Computed values

| formula | case | theory | remark | E<sub>B</sub>(Hf 4f7/2) (adsorbate-free surface E<sub>vac</sub> = 0, calibrated to one experimental line) [eV] |
|---|---|---|---|---|
| hydroxylated m-HfO<sub>2</sub>(-111) with terminal and bridging OH coverages of 2.3 and 2.3 nm⁻² | surface Hf atom (bonded to 6 O, and to F of the adsorbate; 1.9 Å below the adsorbate-free surface's top heavy atom) beside intact adsorbed hexafluoroacetylacetone (enol), coverage 0.76 × 10¹⁴ cm⁻² | PBEsol ΔSCF on r²SCAN+rVV10 geometries | its lab check passed, but had no case like this; its calibration, in a metal, may not carry over; at best metastable, as a reacted form is lower; a bond of the surface opens; less sure for a transition metal in a compound | 21.19 |
| α-cristobalite SiO2(101) with 4.9 single silanols per nm² | Hf atom (in C6H20HfN3O3Sn; bonded to 2 O and 3 N) of the adsorbed product of the step Sn-O-H* + Hf(NMe2)4 → Sn-O-Hf(NMe2)3* + HNMe2 (earlier: SnCl4 binds at O-H and loses Cl as HCl, then H2O replaces the grafted group's Cl with OH, releasing HCl (three times)), coverage 0.61 per nm² | r²SCAN ΔSCF on r²SCAN+rVV10 geometries | its lab check passed, but had no case like this; its calibration, in a metal, may not carry over; the product may have lower forms; less sure for a transition metal in a compound | 21.58 |